Simulation summary

When BaTa18Mo16As4 (P4/mmm) is calculated with r2SCAN+rVV10, the magnetic moment is 0.00 μB/atom.
When La2O4 (C2/m, #12) is calculated with r²SCAN, the formation energy is -3.14 eV/atom.